First-principles data

Crystal; Symmetry; Case; Method; Mean outward shift of the defect site's first shell of neighbours [Å]; Largest shift of a host atom [Å]
In5CuS4Se4; P-42m; neutral In-site vacancy (V_{In}) (next to 2 S and 2 Se), 28-atom cell; r2SCAN meta-GGA; -0.210; 0.302
ScAsSe; I4/mmm; neutral Sc-site vacancy (V_{Sc}), 30-atom cell; r2SCAN meta-GGA; 0.018; 0.115
Sc3Te4; Cmmm; neutral Sc-site vacancy (V_{Sc}) (site 2 of 2), 28-atom cell; r2SCAN meta-GGA; 0.016; 0.073
Si7C4Ge3; P1; neutral C-site vacancy (V_{C}) (site 2 of 4), 28-atom cell; r2SCAN meta-GGA; -0.227; 1.358